Computed values

Mo2S2SeTe [P3m1], -3% biaxial strain in the (0001) plane, other dimensions held | r2SCAN+D3(BJ) | lowest zone-center optical phonon frequency (negative if imaginary): 32.98 cm^-1
Cd2Ba2Sb2O [I4/mmm] | SevenNet-l3i5 (machine-learned potential) | lowest zone-center optical phonon frequency (negative if imaginary): -35.61 cm^-1
Ba7In3O2 (barium indium oxide) [Cmmm] | SevenNet-l3i5 (machine-learned potential) | lowest zone-center optical phonon frequency (negative if imaginary): 28.03 cm^-1
intermetallic Ba4CuAuBi2 [P4/mmm] | PET-OMat-S (machine-learned potential) | lowest zone-center optical phonon frequency (negative if imaginary): 29.11 cm^-1
intermetallic Cr3Ir13 [Amm2] | PET-OMat-S (machine-learned potential) | lowest zone-center optical phonon frequency (negative if imaginary): 82.33 cm^-1
intermetallic PtMn7 [P-6m2] | SevenNet-0 (machine-learned potential) | lowest zone-center optical phonon frequency (negative if imaginary): 72.84 cm^-1
RuMn2C6P6 [P-31m] | MACE-MPA-0 (machine-learned potential) | lowest zone-center optical phonon frequency (negative if imaginary): -78.20 cm^-1
intermetallic Ag5Sn [Amm2] | PET-MAD-S 1.6 (machine-learned potential) | lowest zone-center optical phonon frequency (negative if imaginary): 46.42 cm^-1